Compound, Space group, System, Theory, Net spin on all the C atoms [electrons], Net spin on all the P atoms [electrons], Net spin on all the Si atoms [electrons]
4H-silicon carbide, P63mc, "defect pair of P replacing Si and a C vacancy defect, 4H polytype, charge +2, spin 1/2, on the quasi-cubic site of C and the quasi-cubic site of Si, about C3v symmetry", PBEsol on HSE06 geometries, 0.33, 0.31, 0.36